Calculated properties

Fe2 H1 Na1 O8 P2 (P-1); HSE06; computed energy gap 3.74 eV
KTlMgBr4 (P21/m); HSE06; computed energy gap 4.98 eV